Calculations on intact adsorbed HNMe2 on bare monoclinic ZrO2(-111) (coverage 0.75 per nm²) with r²SCAN on r²SCAN+rVV10 geometries yield a shift of the vacuum level by the adsorbate (relative to the adsorbate-free surface) of -0.61 eV.